Simulation summary

r2SCAN+U run on VTiO4 in C2/m, No. 12 finished: theoretical density = 4.42 g/cc, signed distance to the hull of all other phases (positive above) = 24 meV per atom
DFT (r2SCAN) run on YCa4Sb3 in P-31m, No. 162, (0001) facet finished: work function Φ = 2.03 eV
learned potential, on a structure that it relaxed and DFT didn't run on TaN in P-62m, (10-11) surface, slab: large finished: MLIP adsorption energy of H (MLIP-relaxed structure, no DFT relaxation) = -1.01 eV, MLIP adsorption energy of N (MLIP-relaxed structure, no DFT relaxation) = -1.40 eV, hydrogen adsorption energy minus nitrogen adsorption energy from a machine-learning force field (MLFF), on an MLFF-optimised structure not optimised by DFT = 0.39 eV
DFT (r2SCAN) run on Pd9Rh26Nb9 in Cm, No. 8 finished: theoretical density = 11.58 g/cc, signed distance to the hull of all other phases (positive above) = 30 meV per atom, E_coh per atom = 5.82 eV atom⁻¹, total density of states (TDOS) at EF = 0.68 per eV per atom
hybrid DFT (HSE06) run on HfSnO3 in P21/c finished: calculated band gap = 2.99 eV
r2SCAN+rVV10 run on Sn5In2Ru8Ta3BaCs in Pmm2, No. 25 finished: calculated band gap = 0.00 eV
r2SCAN+rVV10 run on Ta4LiSe8 in C2/m, No. 12 finished: volume per atom = 21.0 Å^3/atom
r2SCAN+rVV10 run on Ni9As8 in Fm-3m, No. 225 finished: ΔHf = -0.24 eV atom⁻¹